| crystal | space group | method | result |
|---|---|---|---|
| MoO2Cl2 | Fmm2 | DFT-r2SCAN | Fröhlich coupling constant for electrons 1.83; electron Fröhlich polaron binding energy E_pol 139.5 meV; ε∞ (polaron model input) 3.75; zero-frequency permittivity ε(0) used in polaron modelling 5.3; average energy of the polar LO modes 74 meV |
| Cs3H2F4I | Amm2 | r²SCAN+rVV10 | Fröhlich coupling constant for electrons 4.29; electron Fröhlich polaron binding energy E_pol 136.1 meV; Fröhlich polaron coupling constant αh of valence-band holes 8.14; zero-frequency permittivity ε(0) used in polaron modelling 7.3; average energy of the polar LO modes 30 meV |